Computed values

[DFT (r2SCAN)] La3Au2Si4(0 1 0) surface (space group C2/m, #12), d_slab = 4.2 Å: mean distance to the nearest neighbour = 2.608 Å, distance between the film's outermost nuclei = 2.277 Å, shortest distance between two atoms = 2.371 Å
[SOGGA] Fe3Co4Al (space group P4/mmm): density of states within about 0.4 eV of the Fermi level = 0.684 states/eV per atom, spin polarisation near the Fermi level = -45.17 %, largest spin moment on one atom = 2.747 μB
[hybrid DFT (HSE06)] MgHg3Te4(11-20) surface (space group R3m, #160), d_slab = 11.5 Å: ionization potential = 5.5 eV
[hybrid DFT (HSE06)] Mg4Pd3In (space group P4/mmm, #123), Al substitutional on Mg, site fraction 1/16: substitution energy = -0.2 eV
[GAM] MnV2Co4Ga (space group I4mm, #107): density of states within about 0.4 eV of the Fermi level = 0.693 states/eV per atom, spin polarisation near the Fermi level = 43.76 %, largest spin moment on one atom = 3.360 μB
[DFT-PBEsol] NbRu3Co2Al4 (space group P4mm), (110) surface, 6.4 Å film: mean distance to the nearest neighbour = 2.496 Å, distance between the film's outermost nuclei = 4.515 Å, shortest distance between two atoms = 2.385 Å
[DFT (r2SCAN)] CaMgP2Se6, neutral missing Se atom in a sheet, 30-atom simulation cell (remark: doubtful): electron affinity = 4.0 eV
[DFT-PBEsol] plumbous oxide (space group P212121, #19): energy of formation = -1.1 eV per atom [experiment: PbO (α, tetragonal, P4/nmm): formation enthalpy = -219 kJ/mol, or -1.13 eV/atom]
[DFT (r2SCAN)] FeMo3B4 (space group Pm, #6): density of states within about 0.4 eV of the Fermi level = 0.490 states/eV per atom, spin polarisation near the Fermi level = 1.00 %, largest spin moment on one atom = 2.428 μB
[hybrid DFT (HSE06)] Ti3SnO8 (space group P2, #3): energy of mixing from TiO2 and SnO2 in the Pbcn structure = 13.11 meV/atom
[MACE-MPA-0 (machine-learned potential)] BaAlBO3F2 (space group P63/m, #176), neutral missing Al atom, 48-atom cell, μi = μi(pure element): defect formation energy = 10.7 eV
[MS1] SbAsTe3 (space group Pnma, #62), Bi substitutional on Te (next to 1 As and 2 Sb), site fraction 1/24 (remark: doubtful: it includes the strain energy of another functional's geometry): substitution energy = 0.7 eV
[mBEEF] V2CAs2 (space group R-3m, #166), free-standing 2D crystal, 2 monolayers: density of states within about 0.2 eV of the Fermi level = 0.637 states/eV per atom
[revTPSS] BaAg2GeSeS3 (space group Cm, #8) (remark: doubtful: it includes the strain energy of another functional's geometry): energy of mixing from BaAg2GeS4 and BaAg2GeSe4 in the I-42m structure = 4.073 meV/atom
[r2SCAN-L] Mo2RhPt (space group P4/mmm), neutral B interstitial, 32-atom cell, from the pure elements (remark: doubtful: it includes the strain energy of another functional's geometry): defect formation energy = 1.0 eV
[DFT (LDA)] Y6NiBr10(0 1 0) surface (space group P-1, #2), d_slab = 8.1 Å: ionization potential = 4.4 eV
[DFT-PBEsol] MgPdNiIn (space group F-43m, #216): Poisson's ratio (Hill average) = 0.376
[r2SCAN+D3(BJ)] MoSi (space group P4/nmm), neutral Si vacancy, 32-atom cell, Mo-rich: defect formation energy = 2.5 eV
[DFT (r2SCAN)] TiNb3B4 (space group Pmm2, #25), C substitutional on B (site 4 of 4), site fraction 1/16: lattice constant a = 3.127 Å, lattice constant b = 3.278 Å, lattice constant c = 8.681 Å, mean distance from the doped site to its 2 nearest neighbours = 1.821 Å, change in volume per atom = -0.712 %
[DFT (r2SCAN)] CrRh3(1 0 0) surface (space group I4/mmm, #139), d_slab = 3.7 Å (remark: doubtful): net moment = 0.2 μB per atom
[OFR2] Hg2ZnTe3 (space group P3m1, #156), In substitutional on Hg (site 1 of 2), site fraction 1/8 (remark: doubtful: it includes the strain energy of another functional's geometry): substitution energy = 0.1 eV
[DFT (LDA)] SrAuAs (space group P63/mmc), (11-20) surface, 4.5 Å film: ionization potential = 3.8 eV
[TM] RuAg6Pd2 (space group Immm, #71): net moment = 0.2 μB per atom
[hybrid DFT (HSE06)] Y2Cr2C3 (space group C2/m, #12): density of states within about 0.2 eV of the Fermi level = 0.431 states/eV per atom
[DFT (r2SCAN)] MgZn2F6 (space group P-31m, #162): energy of formation = -3.0 eV per atom
[DFT-PBEsol] PtS (space group P42/mmc): computed widest gap near the Fermi level = 0.523 eV, computed gap between filled and empty levels = 0.523 eV [experiment: optical gap = 0.8 eV (298 K)]
[MS0] Y2Ag2Sn (space group P4/mbm), (100) surface, 15.2 Å film: work function = 3.1 eV
[PET-MAD-S 1.6 (machine-learned potential)] Ti6CuTe2 (space group P-62m, #189) (remark: without LO-TO splitting): top optical phonon = 298 cm⁻¹
[PET-OMat-S (machine-learned potential)] Ag2SiS3 (space group Cmc21, #36): shear modulus (Hill average) = 15.56 GPa, Young's modulus (Hill average) = 42.47 GPa, Poisson's ratio (Hill average) = 0.365, longitudinal speed of sound in a polycrystal = 4.123 km/s, transverse speed of sound in a polycrystal = 1.899 km/s, elastic Debye temperature = 228.0 K
[PET-OMat-S (machine-learned potential)] Ru5Ni2 (space group R-3m), (11-20) surface, 4.0 Å film: surface energy = 2.5 J/m²
[PET-OMAD-S (machine-learned potential)] Ba3Mg3CuAu2 (space group P-62m, #189): shear modulus (Hill average) = 7.93 GPa, Young's modulus (Hill average) = 21.94 GPa, elastic constant C11 = 33.22 GPa, elastic constant C12 = 26.90 GPa, elastic constant C13 = 31.29 GPa, elastic constant C33 = 49.31 GPa
[hybrid DFT (HSE06)] SrNi4P2(1 0 0) surface (space group Cmmm, #65), d_slab = 9.7 Å (remark: doubtful: it includes the strain energy of another functional's geometry): surface energy = 1.4 J/m²